| crystal | symmetry | case | theory | computed band gap [eV] |
|---|---|---|---|---|
| orthorhombic ordered ZnTe₀.₂₅S₀.₂₅Se₀.₅ | P222₁, no. 17 | (2+2) SL | TASK | 2.53 |